First-principles data

r2SCAN run on HfTiAsP (P-3m1) finished: enthalpy of formation = -1.29 eV/atom
HSE12 run on Ru4Rh3 (P63/m), (0001) surface, 6.4 Å film finished: calculated electronic band gap = 0.00 eV
HSE06 run on BaTeSe2 (P4mm), Rb incorporated on the Ba sublattice, 1 in every 8 substituted finished: substitution energy E_sub = 2.34 eV
r2SCAN run on LaRuFeP2(1 0 0) slab (I-4m2), 3.9 Å thick film finished: average nearest-neighbor distance = 2.389 Å, geometric slab thickness excluding atomic radii = 3.911 Å, minimum interatomic distance = 2.228 Å
r²SCAN+SOC run on Ca5Au2 (P-1) finished: electronic DOS in a window of about ±0.4 eV centered on the Fermi energy = 0.758 states/eV per atom
r²SCAN-L run on HfCuAl5 (P4/mmm), neutral Cu-on-Hf antisite, 28-atom cell finished: electronic DOS in a window of about ±0.4 eV centered on the Fermi energy = 0.373 states/eV per atom
r2SCAN run on SrHg3 (P63/mmc), Ba incorporated on the Sr sublattice, 1 in every 6 substituted finished: unit-cell parameter a = 7.040 Å, unit cell dimension c = 5.201 Å, average bond length at the dopant site (12 nearest neighbors) = 3.530 Å, relative variation of the volume per atom = 1.909 %
HSE06 run on SrCu2O2 (Fddd) finished: calculated maximum bandgap in the neighbourhood of the Fermi energy = 3.211 eV, calculated energy gap between occupied and unoccupied states = 3.211 eV; vs experimental value: SrCu2O2 (tetragonal, I41/amd): optical gap = 3.3 eV (direct, approximate)
r²SCAN+SOC run on CaIn2SnTe4 (P2/m), neutral interstitial Te, 32-atom supercell finished: electronic DOS in a window of about ±0.4 eV centered on the Fermi energy = 0.357 states/eV per atom
LAK run on Pt3S4 (Pm-3n) finished: electronic DOS in a window of about ±0.4 eV centered on the Fermi energy = 1.123 states/eV per atom
TM run on BeTe (R-3m), Bi incorporated on the Te sublattice, 1 in every 26 substituted (remark: doubtful: it includes the strain energy of another functional's geometry) finished: substitution energy E_sub = 1.93 eV
HSE06 run on Sc4RhInGa2 (R-3m), (11-20) surface, 7.1 Å film finished: calculated electronic band gap = 0.00 eV
PBEsol run on Ti3VC3N (Cm) finished: V/N = 9.4 Å³/atom
r2SCAN run on RbKS (Pnma), Ca incorporated on the Rb sublattice, 1 in every 8 substituted finished: unit-cell parameter a = 8.096 Å, b = 5.061 Å, unit cell dimension c = 9.618 Å, average bond length at the dopant site (11 nearest neighbors) = 3.601 Å, relative variation of the volume per atom = 0.930 %
PET-OMAD-S+D3(BJ) (machine-learned potential) run on Ca2In2S5 (P-3m1) finished: isotropic shear modulus μ (Hill approximation) = 12.86 GPa, Hill Young's modulus E_H = 35.39 GPa, elastic constant C11 = 77.27 GPa, elastic constant C12 = 38.64 GPa, elastic constant C13 = 31.17 GPa, elastic constant C33 = 72.65 GPa
PBEsol run on MnCr2WO8 (Cmmm) (remark: not the ground state) finished: enthalpy of formation = -1.98 eV/atom